[HSE06 hybrid DFT] single Ge vacancy in the near-interface region of GeO2 on (001)-oriented Ge, 3.5 Å deep on the Ge side of interface 1, 4 Ge bonds at the site (remark: one site in one model; a nearby site is lower; a lower state of another sort isn't counted; not converged with the cell's size; this method missed its lab check): energy of the -1/-2 charge transition level above the valence-band maximum of germanium = 0.23 eV, separation of the Ge conduction-band bottom from the -1/-2 charge-state transition level, E_CBM − ε = 0.43 eV, Fermi level above the amorphous GeO2 VBM at which charge states -1 and -2 have equal formation energy = 3.77 eV, depth of the (-1/-2) defect level below the conduction band edge of amorphous GeO2 = 1.41 eV